Calculated properties

formula & system & theory & remark & log10 of the uptake rate on oxidised Co over that on SiO2 at 150 °C & log10 of the uptake rate on oxidised Co over that on SiO2 at 250 °C & log10 of the uptake rate on oxidised Co over that on SiO2 at 350 °C \\
\hline
wurtzite CoO(0001) with 5.7 bridging OH per nm² (a model of cobalt's native oxide) versus amorphous SiO2 with 4.1 OH per nm² & initial uptake of Mo(CO)6 with no inhibitor, P_prec = 10 Pa & transition-state theory on rev-vdW-DF2//r2SCAN+rVV10 (no better than guessing on published processes) & this method missed its lab check on sticking probabilities; first steps on ideal surfaces, not a film's selectivity; one patch of a glass that a learned potential made; the slab has a lower form; this approach missed its lab check on selectivity; this method nearly closes the oxide's gap & 1.2 & 0.9 & 0.6 \\